Calculations on Sb substituting for Ag in AgInTe2 [I-42d] (1 in 8) with SevenNet-0 (machine-learned potential) yield a substitution energy of 0.79 eV. With DFT-HSE06, we obtain for a 2D sheet of Mn1 S2 [R-3m] (2 monolayers) a largest spin moment on one atom of 3.427 μB. With DFT-r2SCAN, we obtain for Li12Cu3Se2Br13 [Cm] (far pair) (remark: doubtful: the moment doesn't fit the electron count, so bands are partly filled on this k-mesh) a net spin moment of the cell of 0.995 μB and a largest spin moment on one atom of 0.482 μB. Calculations on a (11-20) slab of C4 Nb3 W1 [R-3m] (7.8 Å thick layer) with HSE12 yield a calculated band gap of 0.00 eV. With DFT-PBEsol, we obtain for the (10-10) surface of Co2NiGa3 [P-3m1] (7.0 Å film) a work function of 4.69 eV. With MEAM (force field), we obtain for FeCo4Ni3 [R3m] a shear modulus (Hill average) of 86.13 GPa, a Young's modulus (Hill average) of 227.4 GPa, an elastic constant C11 of 335.2 GPa, an elastic constant C12 of 146.9 GPa, an elastic constant C13 of 144.1 GPa and an elastic constant C33 of 355.9 GPa. Calculations on In5 Sc1 Zr4 [P4/mmm] with DFT-r2SCAN yield a lattice constant a of 3.149 Å and a lattice constant c of 22.14 Å. Calculations on Mn2NiPtS4O16 [C2/m] with DFT-PBEsol yield a highest zone-centre vibration of the computed cell of 1206 cm⁻¹ and a largest spin moment on one atom of 4.431 μB. With HSE12s+SOC, we obtain for the Al<sub>Ga</sub> defect (site 3 of 8) in ordered GaAs<sub>0.75</sub>Sb<sub>0.25</sub> [Cm] (1 of 24 replaced) a calculated gap between filled and empty levels of 0.178 eV. Calculations on a (11-20) slab of Bi1 N2 S1 Ti4 [P-6m2] (4.8 Å thick layer) with WC yield a density of states within about 0.2 eV of the Fermi level of 0.767 states/eV per atom. Calculations on the Bi<sub>Ge</sub> defect in Ge1 Si11 [C222] (1 of 4 replaced) with DFT-PBEsol yield a calculated widest gap near the Fermi level of 0.291 eV and a calculated gap between filled and empty levels of 0.000 eV. With PET-OMat-S (machine-learned potential), we obtain for a neutral Mg-on-Cu antisite in MgScNiCu [F-43m] (32-atom cell, from the pure elements) a defect formation energy of 0.78 eV.